DFT results

With DFT (r2SCAN), we obtain for GaSbNP (space group P3m1) (on the lattice of GaAlNP) a theoretical energy gap of 0.00 eV.
With PET-OMat-S (machine-learned potential), we obtain for η-Ti₃N₂ a K0 of 190 GPa.
With DFT (r2SCAN), we obtain for Ga5P4Sb (space group I-4) (on the lattice of In5P4Sb) a nearest-neighbor distance averaged over all atoms of 2.571 Å and a mean bond length between the Ga site and its 4 nearest neighbours of 2.614 Å.
With DFT-LDA, we obtain for CaZn₂SnSi (space group I-4m2) a DOS within ~0.2 eV of EF of 0.162 states/eV per atom.
Calculations on Ni₃Pd₃In₂Sn₄ (space group Imm2) with DFT (PBEsol) yield a formation energy from the elements of -0.38 eV atom⁻¹.
Calculations on Rb₂Zn₂OS₂ (space group C2/m) with DFT (r2SCAN) yield a volume per atom of 22.0 Å3/atom.
Calculations on MgSc₂SeS₂Te (space group P1) with DFT (PBEsol) (remark: doubtful: two programs disagree under PBEsol) yield a reciprocal of the direction-averaged inverse hole effective mass of 2.508 m0.
Calculations on Ba₃Lu₂O₇ (space group I4/mmm) (at 3 GPa) with hybrid DFT (HSE06) yield a DOS within ~0.4 eV of EF of 0.610 states/eV per atom.
Calculations on Mn₂OsSi (space group Pmmm) (+2.4% biaxial strain in the (100) plane, other dimensions held) with DFT (PBEsol) (remark: doubtful) yield a DOS within ~0.2 eV of EF of 0.508 states/eV per atom, a mean magnitude of the group velocity on the Fermi surface of 2.697 10⁵ m/s, a degree of spin polarisation around EF of 87.43 %, a largest atomic spin magnetic moment of 2.824 μ_B, a strain-induced change in total energy of 23.31 meV per atom and a mean in-plane stress σ∥ (positive = tensile) of 12.44 GPa.
With DFT-LDA, we obtain for TiSi3C4 (space group P3m1) (at 5 GPa) a theoretical smallest valence-to-conduction band gap at the same k-point of 1.283 eV.
With DFT-LDA, we obtain for GaSc₃AlN₅ (space group P1) (remark: doubtful: it includes the strain energy of another functional's geometry) an E_mix (ref. GaAl₄N₅ and GaSc₄N₅, both I-4) of 33.80 meV per atom.
Calculations on Tl2HSBr (space group P21/m) with DFT (PBEsol) yield a K0 of 18 GPa.